## Lu2Re2C3 (C2/m)
r2SCAN meta-GGA results
density ρ: 13.08 g/cm^3
average nearest-neighbor distance: 2.105 Å
unit-cell parameter a: 11.02 Å
unit-cell edge length b: 3.223 Å
unit cell dimension c: 5.647 Å
β angle of the conventional unit cell: 106.4 deg

## Ni2CuAl3 (P3m1)
DFT (PBEsol) results
lowest optical phonon frequency at Γ (imaginary shown as negative): 70.89 cm^-1

## tetragonal Ag5CoAl4 (P4/mmm, #123)
DFT (PBEsol) results
cell volume per atom: 15.5 Å³ per atom

## rhombohedral RuGaCl6 (R-3, #148), (0001) in-plane biaxial strain of +1.5%
r2SCAN meta-GGA results
total magnetic moment per atom: 0.12 Bohr magnetons per atom